DFT results

| Formula | System | Theory | Remark | log10(r_net / s⁻¹) per site at 150 °C, competing reactions neglected | log10(r_net / s⁻¹) per site at 250 °C, competing reactions neglected | log10(r_net / s⁻¹) per site at 350 °C, competing reactions neglected |
|---|---|---|---|---|---|---|
| methylated amorphous SiO2 (a model of SiOCH), with 2.8 Si-CH3 and 1.4 OH per nm² | reaction O-H* + Ru(tmm)(CO)3 → O-Ru(CO)3(tmm·H)* (Ru(tmm)(CO)3 = tricarbonyl(trimethylenemethane)ruthenium) at a full inhibitor layer of acetic acid (bound by AcOH + OH* → C2H3O2* + H2O; 0.7 per nm²), 1.45 nm² cell, gas at 10 Pa | transition-state theory on optB88-vdW//r2SCAN+rVV10 | not checked against measurements; one patch of a glass that a learned potential made; the product can fall back, so it assumes a further step that takes 1 s; the slab may have a lower form; with estimated vibrations | -25.7 | -23.4 | -21.9 |